Calculated properties

CH3CH(CH3)NH2* → CH3CH(CH3)NH* + H* on θ-CuAl2(101) (Al/Cu-terminated)
functional: RPBE//rev-vdW-DF2
remark: not checked against measurements
energy change of the surface reaction, each species adsorbed on its own: -0.12 eV

the reaction SiF3CH3* → CH3* + SiF3* on Mo/Si-terminated tetragonal MoSi2(110)
functional: optB88-vdW//rev-vdW-DF2
remark: not checked against measurements
energy change of the surface reaction, each species adsorbed on its own: -0.16 eV

adsorbed SiI2OCH(CH3)2 splitting into adsorbed CH3CH(CH3)O and SiI2 on the C54-TiSi2(131) slab (Si/Ti-terminated, axes a < b < c)
functional: r2SCAN+rVV10//rev-vdW-DF2
remark: not checked against measurements
energy change of the surface reaction, each species adsorbed on its own: -0.09 eV

elementary step Hf(NH3)Cl3* → HfCl3* + NH3* on HfN(100) with mixed Hf/N termination
functional: rev-vdW-DF2
remark: this method puts whole depositions too far uphill
energy change of the surface reaction, each species adsorbed on its own: 0.16 eV

reaction HCOOH* → HCO* + OH* on Ru(10-15) precovered with 1.2 dmbd per nm², 1.69 nm² cell, dmbd: 2,3-dimethylbutadiene
functional: rev-vdW-DF2
remark: not checked against measurements; an adsorbed state may be short-lived
energy change of the surface reaction, each species adsorbed on its own: -1.14 eV

amorphous Si3N4 substrate covered with NH2 at 4.3 per nm² and NH at 4.3 per nm², etch step (*N)2(*NH)SiF + HF(g) + H2O(g) → (*N)2SiF2 + *NH2 + H2O(g) (HF breaking the Si-N back bond (to *NH), with H2O as the proton's relay), at the Si that starts bonded to F at 1.61, N at 1.70, N at 1.78 and N at 1.82 Å, whose 1.70 Å bond breaks, 1.16 nm² cell
functional: RPBE//r2SCAN+rVV10
remark: not checked against measurements; its edge-sharing tetrahedra may be unusually reactive; one patch of a glass that a learned potential made; one site of one small amorphous model; the surface is metastable, as it has a lower form
net energy change from isolated reactants to isolated products: 1.63 eV

IrH(PF3)4* → IrH(PF3)3* + PF3* on Ir(111) precovered with 5.0 P atoms/nm², 1.61 nm² cell
functional: RPBE//rev-vdW-DF2
remark: this method puts whole depositions too far uphill; the surface itself rearranges; the layer rearranges into a higher form than its reference, and a lower one may exist
energy change of the surface reaction, each species adsorbed on its own: -0.62 eV

cyclo[C(CHCH3)CHCHCHCH]* ⟶ cyclo[C(CHCH2)CHCHCHCH]* + H* on NiAl(100) with Al termination
functional: rev-vdW-DF2
remark: not checked against measurements
energy change of the surface reaction, each species adsorbed on its own: -0.37 eV

the reaction SiH2OC(CH3)(CHC(CH3)(O))* → SiHOC(CH3)(CHC(CH3)(O))* + H* on Pt(111)
functional: r2SCAN+rVV10//rev-vdW-DF2
remark: not checked against measurements
energy change of the surface reaction, each species adsorbed on its own: -1.31 eV

PH2(ads) → PH(ads) + H(ads) on CoSi2(110) with mixed Co/Si termination
functional: r2SCAN+rVV10//rev-vdW-DF2
remark: not checked against measurements
energy change of the surface reaction, each species adsorbed on its own: -0.11 eV

the reaction Al(CH3)F* → Al(CH3)* + F* on Al-terminated D023-ZrAl3(110)
functional: r2SCAN+rVV10//rev-vdW-DF2
remark: this method puts whole depositions too far uphill
energy change of the surface reaction, each species adsorbed on its own: 0.12 eV

a-SiO2 surface at a coverage of 4.1 F nm⁻², etch step (*O)2SiF2 + H(g) → (*O)SiF2• + *OH (H• breaking the Si-O back bond, from the O side), at a site with one Si that starts bonded to F at 1.56, F at 1.58, O at 1.60 and O at 1.61 Å, whose 1.61 Å bond breaks, 1.45 nm² cell
functional: RPBE//r2SCAN+rVV10
remark: not checked against measurements; one patch of a glass that a learned potential made; one site of one small amorphous model; other bonds change too; the surface is metastable, as it has a lower form
energy of the product state with respect to the non-interacting reactants: 0.46 eV

AlH* → Al* + H* on Al-terminated Ni2Al3(10-11)
functional: RPBE//rev-vdW-DF2
remark: this method puts whole depositions too far uphill
energy change of the surface reaction, each species adsorbed on its own: -0.22 eV

reaction Al(N(CH3)2)2(acac)* → Al(N(CH3)2)2* + acac* on Al/Cu-terminated η2-CuAl(001) (axes b < c < a), acac: acetylacetonate
functional: rev-vdW-DF2
remark: this method puts whole depositions too far uphill
energy change of the surface reaction, each species adsorbed on its own: 0.19 eV

amorphous ZnSnO3 network, reaction Zn-O + H2 → Zn-H + H-O of one molecule with one Zn-O bond, at one 2.06 Å bond picked as typical, with the attacked Zn bonded to 5 O, and the leaving O to 2 Sn and 2 Zn at angles of 104°, 109° and 110° to the bond
functional: PBE0-D3(BJ) on r2SCAN+rVV10 geometries
remark: the same calculation in r2SCAN+rVV10 missed its lab check on reaction energies; a learned potential made the glass; the search is unsure in glasses with a metal; reducing the cations instead may be far more favourable; the attacked bond doesn't fully break
overall reaction energy from the free gas molecule and guest-free glass to the product (negative if downhill): 1.53 eV

reaction H2* + F* → HF* + H* on Si-terminated ZrSi2(021) (axes c < a < b)
functional: r2SCAN+rVV10//rev-vdW-DF2
remark: not checked against measurements
energy change of the surface reaction, each species adsorbed on its own: 0.63 eV

the reaction Al(CH3)3I* + MoO2I* → Al(CH3)2I* + MoO2(CH3)I* on Mo(111)
functional: rev-vdW-DF2
remark: this method puts whole depositions too far uphill; a pose with a barely broken bond is lower
energy change of the surface reaction, each species adsorbed on its own: -1.35 eV